Simulation summary

compound	symmetry	system	method	remark	result
ordered In0.125Ga0.75Al0.125Sb	P1	neutral In_Ga center (site 6 of 6), 32-atom cell	HSE06	-	calculated maximum bandgap in the neighbourhood of the Fermi energy 0.772 eV; calculated HOMO-LUMO gap 0.772 eV
CMo8P3	P422	-	AM05	doubtful: it includes the strain energy of another functional's geometry	formation energy -0.24 eV atom⁻¹
C2CaRhRu	I-4m2	Pd_Ru center, 1 in 5	r2SCAN	-	substitutional energy 0.65 eV
MoNbP3Ta	Amm2	-	PBEsol	-	B0 217 GPa